First-principles data

Formula & Space group & Method & Remark & Total energy with respect to the C2/m structure (form 1) [meV/atom] \\
\hline
BiI & F-43m & vdW-DF-cx & doubtful: it includes the strain energy of another functional's geometry & 927.3 \\